Computed values

reaction MoI4(g) + SiH2Cl2(g) → Mo(SiHCl2)I3(g) + HI(g) | ωB97X-D3(BJ) | d(Mo-I) for the reacting bond of reactant 1 2.53 Å | Mayer's bond order for the reacting molybdenum-iodine bond in the first-listed reactant 1.28 | Mo partial charge in the first reactant (Hirshfeld scheme) 0.34 e | H–Si bond length (reacting bond, second reactant) 1.47 Å | Mayer bond index for the H-Si bond that reacts in the second reactant 0.94
(In, Cl) co-doped rutile TiO2 with 1 In replacing Ti and 1 Cl replacing O in 16 formula units, lowest arrangement found, stress-free, space group Cm, the ideal rutile cell's axes a ≤ b | r2SCAN+rVV10 (remark: not checked against measurements; the rutile cell can't hold a distortion that may lower it) | cell length a 4.635 Å | unit-cell dimension b 4.671 Å | cell parameter along the c axis 2.986 Å | volume per formula unit 32.31 Å3 | maximum absolute deviation of the lattice angles α, β, γ from 90° 1.9 degrees
a-SiO2 (4.1 OH/nm²), band of the Si-O stretch of OH bonded to Si (mixed with the bend of OH bonded to Si; motion of the slab's own bonds; the highest in wavenumber of 3 such; one mode per cell) at the reacting site before the step O-H* + O-SiMe2(NMe2)* → (O)2SiMe2* + HNMe2 (earlier: SiMe2(NMe2)2 binds at O-H and loses NMe2 as HNMe2), 1.5 nm² cell | rev-vdW-DF2 (remark: not checked against measurements; one small patch, and a learned potential made the glass) | out-of-plane IR intensity per cell 0.4 km/mol
Sr and Hf co-doped wurtzite AlN (12.5% and 12.5% of cation sites, respectively), stress-free, one quasi-random Al36Sr6Hf6N48 cell | HSE06 (remark: the same calculation in r2SCAN+rVV10 missed its lab check) | kt² 6.3 %
amorphous In-Zn oxide (In:Zn = 1:2), O atom (bonded to 2 In and 1 Zn; 3.36 Å from the defect) at an O vacancy holding two H (charge 0; as two H on metals; the missing O was bonded to 1 In and 3 Zn; nearest metals Zn at 1.8 Å, In at 1.8 Å, Zn at 2.2 Å, Zn at 2.7 Å and In at 3.2 Å) | LAK on r2SCAN geometries (remark: such values missed their lab check; a learned potential made the glass) | nuclear quadrupole coupling constant C_Q of ¹⁷O 4.55 MHz
interstitial Si inside the layer in free-standing monolayer WSi2N4 | r2SCAN+rVV10+SOC (remark: the same atoms are lower as another defect; such values missed their lab check) | (+/0) defect level above the top of the valence band 0.44 eV | (+/0) defect level below the bottom of the conduction band 1.79 eV | (+1/0) charge transition level relative to the vacuum level -4.77 eV | (0/−) defect level above the top of the valence band 2.16 eV | (0/−) defect level below the bottom of the conduction band 0.07 eV | (0/-1) charge transition level relative to the vacuum level -3.06 eV
non-crystalline In–Ga–Zn oxide with [In]:[Ga]:[Zn] = 1:4:1, hydroxyl's O at interstitial H (charge -1; with two electrons trapped on metals) | HSE06 ΔSCF on r2SCAN geometries (remark: a learned potential made the glass; some sites may ionize in a larger cell; some sites aren't minima in HSE06; most sites include a lasting rearrangement of the glass; most sites are probably less stable than at charge +1) | 1σ of the O 1s CLS (N = 34 sites) 0.51 eV
non-crystalline In–Ga–Zn oxide with [In]:[Ga]:[Zn] = 2:1:2, O atom (neighbours Zn at 1.95 Å (which has 5 O), In at 2.04 Å (5 O), In at 2.10 Å (4 O); 2.86 Å from the defect) at an O vacancy holding one H (charge 0; as H on metal; the missing O was bonded to 2 In and 1 Zn; nearest metals Zn at 1.8 Å, In at 2.2 Å, In at 2.3 Å, Zn at 2.9 Å and Ga at 3.5 Å) | r²SCAN (remark: not checked against measurements; a learned potential made the glass; it may ionize in a larger cell; this form is never the stable one in HSE06) | ¹⁷O isotropic hfcc -65.8 MHz | principal ¹⁷O hyperfine coupling constant of smallest magnitude -51.0 MHz | intermediate-magnitude principal component of the oxygen-17 hyperfine interaction -51.2 MHz | largest-magnitude principal value of the ¹⁷O hyperfine tensor -95.1 MHz
clean TiC(100) surface with an adsorbed Zn_5 cluster, unreacted with the surface | RPBE (remark: the same calculation in r2SCAN+rVV10 missed its lab check) | energy difference between heaped or upright and flat-lying structures (former minus latter) -0.20 eV
the aqueous cleavage of the Si-O bond of Si(OSiH3)(OH)2-OSiH3 (a cluster model of SiO2) by H3PO4, 6 further explicit waters, etchant at 1 mol/L, associative path | B3LYP-D4/C-PCM (remark: this method missed its lab check) | free-energy increase ΔG at 25 °C between the two states identified by ωB97M-V as setting the barrier 67.0 kJ/mol
one Zn atom on a free-standing 1H-WSe2 sheet with a WSe3 vacancy complex cut from the top side, three Se neighbours of the missing W being absent, where it lands from above | r2SCAN+rVV10 (remark: this method missed its lab check) | signed height from the midplane of the layer, positive above 0.25 Å
aqueous-phase HF attack that cleaves the Hf–O bond of the Hf-silicate model cluster Hf(OSiH3)2(OH)-OSiH3, 3 further explicit waters, etchant at 1 mol/L, a path on which the metal first binds the new group | ωB97M-V/SMD//B3LYP-D4 (remark: this method missed its lab check; includes the metal's uptake of water; the metal may hold too few waters; forms with a further bridge, which can be much lower, were left out) | product complex (PC) electronic energy relative to infinitely separated reactants -136.0 kJ/mol